crystal & symmetry & system & functional & remark & result \\
\hline
Pt$_4$BiSb$_3$As$_4$ & R3 & - & PBEsol & - & 589 nm reflectivity 57.71 %; index of refraction at 589 nm 5.204; imaginary refractive index (589 nm) 3.276; index of refraction at 193 nm 1.386; imaginary refractive index (193 nm) 2.354 \\
Zr$_4$Ni$_3$PdBi$_4$ & Fmm2 & - & rev-vdW-DF2 & - & volume 22.7 Å³ per atom \\
InMnF3 & Ama2 & - & r2SCAN & not the ground state & m$_e$* 0.58 m_e \\
(10$\bar{1}$0) Zr$_3$CoAl$_3$Sn$_2$ surface & P$\bar{6}$2m & 18.1 Å thin film & MACE-MPA-0 (machine-learned potential) & - & surface energy γ 1.20 J m⁻² \\
La$_2$TiMn$_3$B$_4$ & C222 & - & MACE-MPA-0 (machine-learned potential) & - & formation energy -0.27 eV per atom \\
TiGe$_3$O$_8$ & Pmmm & Sb on the Ge site (site 2 of 3), substitution level 1/9 & r2SCAN & doubtful & total magnetic moment per cell 0.000 μ_B; maximum local spin moment 0.000 μ_B \\
Cs$_3$KNiO$_4$ & Cm & - & r2SCAN & - & formation energy -1.22 eV per atom \\
CaRhPtGa2 & P4/nmm & (100) surface, 6.4 Å film & v2-sregTM & - & work function Φ 4.15 eV \\
(11$\bar{2}$0) KTlO$_2$ surface & R$\bar{3}$m & 5.2 Å thin film & mBEEF & doubtful: it includes the strain energy of another functional's geometry & surface energy γ 0.48 J m⁻² \\
Ba$_6$PN$_2$ & P$\bar{1}$ & neutral O at an interstitial site, cell size N$_{atoms}$ = 36 & MS-PBEl & - & density of electronic states g(E) within roughly 0.4 eV on either side of the Fermi level 0.396 states/eV per atom \\
(100) SrNiGeN surface & P4/nmm & 5.6 Å thin film & HSE06 & - & calculated bandgap 0.00 eV \\
(100) In$_2$Ga$_2$S$_5$Se surface & C2 & 9.3 Å thin film & r2SCAN+SOC & doubtful: it includes the strain energy of another functional's geometry & surface energy γ 0.06 J m⁻² \\